Calculated properties

| Compound | Symmetry | Case | Functional | Result |
|---|---|---|---|---|
| GaCaB$_{3}$O$_{7}$ | #67 | at 600 K | DFT-r2SCAN | phonon thermal conductivity 4.5 W m⁻¹ K⁻¹; lattice thermal conductivity without isotope scattering 4.6 W m⁻¹ K⁻¹; κ$_{L}$ at 100 nm grain size 4.1 W m⁻¹ K⁻¹; phononic thermal diffusivity 1.1 mm²/s; C$_{V}$ 3.93 MJ/(m³ K); anharmonic linewidth/frequency (heat-capacity-weighted, %) 3.7 |
| HfNaCsO$_{3}$ | #63 | at 300 K | DFT-r2SCAN | κ$_{ph}$ ∥ a 3.6 W m⁻¹ K⁻¹; κ$_{lat}$ (b axis) 2.3 W m⁻¹ K⁻¹; κ$_{L}$ along c 6.2 W m⁻¹ K⁻¹ |
| CrScSr$_{3}$O$_{6}$ | #167 | at 600 K | r2SCAN+U | κ$_{ph}$ ∥ a 2.8 W m⁻¹ K⁻¹; κ$_{lat}$ (b axis) 2.8 W m⁻¹ K⁻¹; κ$_{L}$ along c 6.8 W m⁻¹ K⁻¹ |
| LaSrON | #51 | at 600 K | DFT-r2SCAN | phonon thermal conductivity 5.0 W m⁻¹ K⁻¹; lattice thermal conductivity without isotope scattering 5.0 W m⁻¹ K⁻¹; κ$_{L}$ at 100 nm grain size 3.5 W m⁻¹ K⁻¹; phononic thermal diffusivity 2.6 mm²/s; C$_{V}$ 1.93 MJ/(m³ K); anharmonic linewidth/frequency (heat-capacity-weighted, %) 6.2 |